First-principles data

r2SCAN+rVV10 run on inverse spinel NiFe2O4 (space group Imma) finished: bulk modulus = 204 GPa [experiment: NiFe2O4 (trevorite, Fd-3m): bulk modulus 182.3 GPa (adiabatic, ultrasonic)]
r2SCAN+rVV10 run on Zr₄AsTe₅ (space group C2/m) finished: bulk modulus = 57 GPa
r2SCAN+U run on Mn₂PbF₆ (space group P3̄1m) finished: bulk modulus = 67 GPa
r2SCAN run on GaLiGe₂Se₆ (space group Cc) finished: bulk modulus = 23 GPa